DFT results

At the PBEsol on HSE06 geometries level, an Al–F defect pair (AlGe–FO) in α-quartz GeO2 (charge +1, spin 1/2, about C1 symmetry, nucleus: Ge with 4 O at 1.72 to 1.84 Å, 1.84 Å from the atom with the most spin) (remark: HSE06, which gave the structure, may spread the hole too far; the isotropic part lacks core polarization) shows a ⁷³Ge isotropic HF parameter a of 9.38 MHz and a ⁷³Ge axial hyperfine parameter b (defined by A∥ = a + 2b) of 0.24 MHz.

At the r²SCAN on HSE06 geometries level, a substitutional Pt impurity at the Si site (PtSi) in zinc-blende Si0.5Ge0.5 (an ordered alloy, charge +1, spin 1/2, about C3v symmetry, nucleus: Ge with 4 Si at 2.40 to 2.41 Å, 6.12 Å from the atom with the most spin, mean of 3 alike) (remark: sensitive to the k-mesh; the isotropic part lacks core polarization) shows a ⁷³Ge isotropic HF parameter a of -4.99 MHz and a ⁷³Ge axial hyperfine parameter b (defined by A∥ = a + 2b) of -0.91 MHz.

According to r²SCAN on HSE06 geometries, a Bi–C defect pair (BiGe–CGe) in diamond-cubic Ge (at the measured lattice, charge 0, spin 1/2, about C3v symmetry, nucleus: Ge with 4 Ge at 2.43 to 2.45 Å, 6.61 Å from the atom with the most spin, mean of 3 alike) (remark: the isotropic part lacks core polarization) has a ⁷³Ge isotropic HF parameter a of -6.76 MHz and a ⁷³Ge axial hyperfine parameter b (defined by A∥ = a + 2b) of -0.59 MHz.

According to r²SCAN on HSE06 geometries, a Ge–Ti defect pair (GeAl–TiAl) in 2H-AlN (charge +1, spin 1/2, about Cs symmetry, nucleus: Ge with 4 N at 1.86 to 1.89 Å, part of the defect, 3.24 Å from the atom with the most spin) (remark: the isotropic part lacks core polarization) has a ⁷³Ge isotropic HF parameter a of -31.4 MHz and a ⁷³Ge axial hyperfine parameter b (defined by A∥ = a + 2b) of -0.92 MHz.